First-principles data

Q: What does r2SCAN give for layered hexagonal (held flat) GaN with Gd on 8.33% of the cation sites (clamped to the wurtzite phase's (0001) plane at -1% biaxial strain, one quasi-random Ga44Gd4N48 cell) (remark: not checked against measurements)?
A: The lattice constant a is 3.210 Å and the lattice constant c is 5.477 Å.

Task: estimate the HSE06 result for oxygen-deficient wurtzite ZnO (4.17% of O sites vacant, no charge compensation) (stress-free, Zn48O46 cell) (remark: not checked against measurements).
Answer: lattice constant a 3.233 Å and lattice constant c 5.190 Å

Task: estimate the r2SCAN result for NaCl-type GaN with Er substituting 25% of the cations (stress-free, one quasi-random Ga36Er12N48 cell) (remark: not checked against measurements).
Answer: lattice constant a 4.496 Å

Q: What does r2SCAN+rVV10 give for magnesium-doped Hf0.5Zr0.5O2 in the polar Pca2_1 phase, Mg on 3.12% of cation sites with compensating V_O on 1.56% of O sites ((111) film at -1% biaxial strain, one quasi-random Zr16Hf15MgO63 cell) (remark: not checked against measurements)?
A: The lattice constant a is 5.219 Å, the lattice constant b is 5.028 Å and the lattice constant c is 5.056 Å.

Q: What does PBEsol give for wurtzite-structure AlN containing 12.5 at.% strontium and 12.5 at.% titanium relative to total cations (stress-free, one quasi-random Al36Sr6Ti6N48 cell) (remark: not checked against measurements)?
A: The lattice constant a is 3.243 Å and the lattice constant c is 5.118 Å.

Q: What does LDA give for TiO2 in the rutile structure with Si occupying 1 of the Ti sites in 8 formula units ((001) film at -2% biaxial strain, space group C2/m, the ideal rutile cell's axes a ≤ b) (remark: not checked against measurements)?
A: The lattice constant a is 4.416 Å, the lattice constant b is 4.416 Å, the lattice constant c is 2.935 Å, the volume per formula unit is 28.62 Å³ and the largest deviation of a cell angle from 90° is 0.1 degrees.

Q: What does r2SCAN give for polar orthorhombic (Pca21) ZrO2 with Y on 12.5% of the cation sites and Ta on 12.5% of the cation sites (stress-free, one quasi-random Zr24Y4Ta4O64 cell) (remark: not checked against measurements)?
A: The lattice constant a is 5.297 Å, the lattice constant b is 5.086 Å and the lattice constant c is 5.115 Å.

Q: What does r2SCAN+rVV10 give for rutile-structured TiO2 with 2 lanthanum substituted for titanium and 1 missing oxygen atom per 8 formula units (lowest arrangement found, (101) film clamped to the lattice of SnO2, space group P1, the ideal rutile cell's axes) (remark: not checked against measurements; the rutile cell is probably only metastable; the rutile cell is partly reconstructed; for one orientation of the dopants)?
A: The lattice constant a is 5.006 Å, the lattice constant b is 4.761 Å, the lattice constant c is 3.192 Å, the volume per formula unit is 37.00 Å³ and the largest deviation of a cell angle from 90° is 11.1 degrees.